DFT results

Compound; Symmetry; Method; Remark; Result
cubic Tl₂YPuO₆; Fm3̄m; HSE06; -; calculated band gap 1.71 eV
ScNbAl4; F-43m; r2SCAN; metallic, and in good metals electrons carry most of the heat; "bulk over shear modulus 1.18; longitudinal sound speed 7.99 km/s; transverse sound speed 5.04 km/s; mean sound speed 5.55 km/s; Debye temperature 646 K; minimum lattice thermal conductivity 1.5 W/(m K)"
monoclinic YbP₅; P2₁/m; r2SCAN; -; "mean Bader charge (Yb) 1.65 e; mean Bader charge (P) -0.33 e"
tetragonal TiCrGe; I4/mmm; r2SCAN; -; "interband ε2 (3 eV) 14; interband ε2 (5 eV) 12"
orthorhombic SrInSnBi; Pmmm; r2SCAN+rVV10; -; states at the Fermi level 0.40 per eV per atom
monoclinic Tl₂V₃Br₈; C2/m; r2SCAN+U+rVV10 shifted to the HSE06 gap; -; "onset of direct absorption at 1 per μm 3.66 eV; calculated onset above band gap 0.27 eV; onset of direct absorption at 10 per μm 5.05 eV; direct absorption at 589 nm 0.00 per μm; efficiency of an ideal solar cell 0.5 μm thick by direct absorption 0.8 %"
tetragonal Ca₂BiAs; P4/mmm; r2SCAN+rVV10; -; "electrons per atom (filled shells, Bi 6s) 1.9; band centre from the Fermi level (filled shells, Bi 6s) -10.87 eV; electrons per atom (filled shells, Bi 6p) 4.1; band centre from the Fermi level (filled shells, Bi 6p) -2.42 eV; electrons per atom (filled shells, As 4s) 1.8; band centre from the Fermi level (filled shells, As 4s) -10.36 eV"
orthorhombic Fe₅Si; Cmmm; r2SCAN; -; density 7.36 g/cm³
tetragonal Sc₂PtIn₈; P4/mmm; r2SCAN; -; states at the Fermi level 0.39 per eV per atom
rhombohedral Au₂InAl; R3̄m; r2SCAN; -; calculated band gap 0.00 eV
hexagonal Sr₃TcH₇; P6₃/mmc; r2SCAN; -; "electrons per atom (filled shells, Tc 4d) 6.8; band centre from the valence band top (filled shells, Tc 4d) -1.00 eV; electrons per atom (filled shells, H 1s) 1.4; band centre from the valence band top (filled shells, H 1s) -3.75 eV"
trigonal K₃ICl₂; P3̄m1; HSE06; -; "calculated least direct gap 4.78 eV; calculated band gap with spin-orbit coupling 4.44 eV; calculated least direct gap with spin-orbit coupling 4.44 eV"